First-principles data

When an O atom (bonded to 1 In and 3 Ga; 2.83 Å from the defect) at an O vacancy holding one H (charge +1; as H on metal; the missing O was bonded to 1 In and 2 Ga; nearest metals Ga at 1.8 Å, In at 1.9 Å, Ga at 2.2 Å, Ga at 3.6 Å and Ga at 3.7 Å) in amorphous multicomponent oxide with In, Ga and Zn cations in a mole ratio of 1:2:1 is calculated with r²SCAN (remark: such values missed their lab check; a learned potential made the glass; includes a lasting rearrangement of the glass; the sign means little, as η is near 1), the electric quadrupole coupling constant C_Q of the O-17 nucleus is 4.21 MHz and the EFG asymmetry parameter η is 0.96.